Calculated properties

DFT-HSE06 gives hole transport in Li3NdSb2 (P-3m1) a highest power factor over relaxation time (300 K) of 5.1 ×10¹⁰ W/(m K² s), a highest power factor over relaxation time (600 K) of 19 ×10¹⁰ W/(m K² s) and a highest power factor over relaxation time (900 K) of 39 ×10¹⁰ W/(m K² s).

r²SCAN + spin-orbit coupling gives negative charge carriers (e⁻) in F2O3Te2 (P-1) a highest power factor over relaxation time (300 K) of 11 ×10¹⁰ W/(m K² s), a highest power factor over relaxation time (600 K) of 28 ×10¹⁰ W/(m K² s) and a highest power factor over relaxation time (900 K) of 37 ×10¹⁰ W/(m K² s).

HSE06 + spin-orbit coupling predicts that negative charge carriers (e⁻) in CsLiSO3·2H2O (Cm) has a highest power factor over relaxation time (300 K) of 8.8 ×10¹⁰ W/(m K² s), a highest power factor over relaxation time (600 K) of 22 ×10¹⁰ W/(m K² s) and a highest power factor over relaxation time (900 K) of 34 ×10¹⁰ W/(m K² s).

r²SCAN + spin-orbit coupling predicts that hole transport in ordered Sn0.25Ge0.25Si0.5 (I-42d) (remark: The undoped crystal's own electrons and holes change the coefficient by 10 μV/K or more up to 10¹⁹ per cm³ at 900 K, and the second set's often at heavier doping and lower temperature too. Those values hang on the gap, and on giving electrons and holes the same relaxation time. r2SCAN usually makes a gap too narrow. HSE06 gives these bands a gap of 0.97 eV) has a highest power factor over relaxation time (300 K) of 7.9 ×10¹⁰ W/(m K² s), a highest power factor over relaxation time (600 K) of 28 ×10¹⁰ W/(m K² s) and a highest power factor over relaxation time (900 K) of 57 ×10¹⁰ W/(m K² s).

r²SCAN + spin-orbit coupling gives negative charge carriers (e⁻) in Li3O4Ta (P2/c) a highest power factor over relaxation time (300 K) of 9.9 ×10¹⁰ W/(m K² s), a highest power factor over relaxation time (600 K) of 14 ×10¹⁰ W/(m K² s) and a highest power factor over relaxation time (900 K) of 15 ×10¹⁰ W/(m K² s).

HSE06 + spin-orbit coupling gives hole transport in teepleite (BClH4Na2O4) a highest power factor over relaxation time (300 K) of 12 ×10¹⁰ W/(m K² s), a highest power factor over relaxation time (600 K) of 18 ×10¹⁰ W/(m K² s) and a highest power factor over relaxation time (900 K) of 19 ×10¹⁰ W/(m K² s).

HSE06 + spin-orbit coupling predicts that negative charge carriers (e⁻) in OSZn2 (I-42d) has a highest power factor over relaxation time (300 K) of 1.9 ×10¹⁰ W/(m K² s), a highest power factor over relaxation time (600 K) of 5.1 ×10¹⁰ W/(m K² s) and a highest power factor over relaxation time (900 K) of 9.2 ×10¹⁰ W/(m K² s).

r²SCAN + spin-orbit coupling predicts that electrons in Ba2BiSbO6 (C2/m) has a highest power factor over relaxation time (300 K) of 9.5 ×10¹⁰ W/(m K² s), a highest power factor over relaxation time (600 K) of 31 ×10¹⁰ W/(m K² s) and a highest power factor over relaxation time (900 K) of 53 ×10¹⁰ W/(m K² s).

r²SCAN + spin-orbit coupling predicts that hole transport in AsNdO4 (I41/a) (remark: The holes are so heavy that they may hop rather than move in bands, which the calculation assumes) has a highest power factor over relaxation time (300 K) of 19 ×10¹⁰ W/(m K² s), a highest power factor over relaxation time (600 K) of 28 ×10¹⁰ W/(m K² s) and a highest power factor over relaxation time (900 K) of 31 ×10¹⁰ W/(m K² s).

HSE06 + spin-orbit coupling predicts that negative charge carriers (e⁻) in GaSiTe3 (P-31m) has a highest power factor over relaxation time (300 K) of 9.3 ×10¹⁰ W/(m K² s), a highest power factor over relaxation time (600 K) of 28 ×10¹⁰ W/(m K² s) and a highest power factor over relaxation time (900 K) of 48 ×10¹⁰ W/(m K² s).

r²SCAN + spin-orbit coupling gives negative charge carriers (e⁻) in CuGaSSe (I212121) a highest power factor over relaxation time (300 K) of 1.4 ×10¹⁰ W/(m K² s), a highest power factor over relaxation time (600 K) of 3.8 ×10¹⁰ W/(m K² s) and a highest power factor over relaxation time (900 K) of 7.0 ×10¹⁰ W/(m K² s).

HSE06 + spin-orbit coupling predicts that electrons in Zn2SnSiAs4 (I-4) has a highest power factor over relaxation time (with a coefficient of at least 100 microvolt per K, 300 K) of 3.7 ×10¹⁰ W/(m K² s) and a highest power factor over relaxation time (with a coefficient of at least 100 microvolt per K, 600 K) of 35 ×10¹⁰ W/(m K² s).